Simulation summary

RPBE-D3//r2SCAN+rVV10 run on HCHO adsorbed on bare anatase TiO2(101), coverage 0.86 per nm², intact finished: adsorption energy, defined as E(adsorbate/surface) − E(surface) − E(free adsorbate) = -0.54 eV
scalar-relativistic r2SCAN run on pair of neutral Al and Sr atoms in vacuum, lowest electronic state found, interaction energy divided by the bare nuclear Coulomb repulsion (remark: not checked against measurements) finished: screening function at r = 1.1 Å = 0.0116, screening function at r = 1.2 Å = 0.00882, screening function at r = 1.3 Å = 0.00659, screening function at r = 1.4 Å = 0.00493, screening function at r = 1.5 Å = 0.00371, screening function at r = 1.6 Å = 0.00281
rev-vdW-DF2 run on O on S's site in free-standing monolayer WSSe (Janus 2H) finished: stable defect charge q (E_F = midgap) = 0.00 e
rev-vdW-DF2 run on Si(100)-(2×1), with one H on each dimer atom, band of the Si-Si stretch of Si bonded to three C and Si (mixed with the motion of the slab's own bonds; one mode per cell) at the reacting site after the step Si-H* + SiMe3Cl → Si-SiMe3* + HCl, 1.2 nm² cell (remark: not checked against measurements; the product may have lower forms; less sure, as it couples to atoms that were held) finished: IR intensity per cell with the field normal to the surface = 0.2 km/mol
HSE06 on r2SCAN geometries run on amorphous In-Ga-Zn oxide (In:Ga:Zn = 3:2:1), Zn atom (bonded to 4 O at 2.03 to 2.11 Å), defect-free, quenched sample 2 (remark: such values missed their lab check; a learned potential made the glass) finished: ⁶⁷Zn quadrupole coupling constant (C_Q) = 15.6 MHz
GGA-PBEsol run on Mg-doped polar orthorhombic ZrO₂ (Pca2₁) with Mg on 3.12% of cation sites and charge-compensating vacancies on 1.56% of O sites, σ = 0, Zr₃₁MgO₆₃ SQS (one configuration), monodomain, direction 1 = longest axis, direction 3 = +P defined from the fluorite structure (remark: not checked against measurements) finished: elastic stiffness C11 = 346 GPa, elastic stiffness C22 = 363 GPa, elastic stiffness C33 = 362 GPa, elastic stiffness C23 = 123 GPa, elastic stiffness C13 = 108 GPa, elastic stiffness C12 = 138 GPa
r2SCAN + Landauer transport run on bcc W(110)/CsCl-type RuSi(110) interface, bottom-to-top order, 11:6 surface-cell match, maximum strain 2.1%, 9° twist between close-packed rows of successive crystals (remark: this method missed its lab check on sharp joins of pure metals; an idealized interface) finished: RA product = 4.50 fΩ m², average electron reflection coefficient, incident from the bottom W = 81.8 %, mean backscattering probability for electrons from the upper RuSi = 57.8 %, Landauer G/A = 0.1551 ×10¹⁵ S/m²
r²SCAN run on P42/nmc tetragonal HfO₂, Ca on 3.12% of cation sites, compensating O vacancies on 1.56% of O sites, fully relaxed, single Hf₃₁CaO₆₃ SQS (remark: not checked against measurements; the tetragonal cell has distorted in this method) finished: computed energy band gap (counting any defect levels) = 4.73 eV
DFT-LDA run on polar orthorhombic (Pca21) ZrO2 with Sc on 6.25% of the cation sites and V on 6.25% of the cation sites, stress-free, one quasi-random Zr28Sc2V2O64 cell, single domain, axis 1 the long one and 3 along the polarization as counted from fluorite (remark: not checked against measurements) finished: e33 = -2.30 C m⁻², e31 = -2.44 C m⁻², e32 = -2.63 C m⁻², e15 = 0.35 C m⁻², e24 = 0.77 C m⁻²
rev-vdW-DF2 run on MoO(C2H4)Cl2 adsorbed on Mo(110) (remark: this method missed its lab check) finished: E_form (ref. Mo(s), CH₄(g), HCl(g), H₂O(g), H₂(g)) = -3.33 eV
HSE run on regular O atom near the interface of SiO2 on the polar faces of 4H-SiC, 0.9 Å into the amorphous SiO2 from interface 1, the Si face, (0001), of 4H-SiC against SiO2, total charge +1, reaction: H in a bond of the channel → H on the interface's O (remark: one path at one site in one model; not checked against measurements) finished: forward activation energy = 0.58 eV, E_a,rev = 1.58 eV, energy change of the reaction (products minus reactants) = -1.00 eV
LC-ωPBE-D3(BJ)/SMD//B3LYP-D4 run on Ge-O bond cleavage in GeH₃-OH by HF in aqueous solution, 3 additional explicit water molecules, 1 M etchant, associative mechanism (remark: this method missed its lab check) finished: overall free-energy barrier ΔG‡ (25 °C, largest climb from the reactants or any earlier minimum) = 64.7 kJ/mol, log10(k_Eyring/s⁻¹) per bond at 25 °C with 1 mol/L etchant = 1.5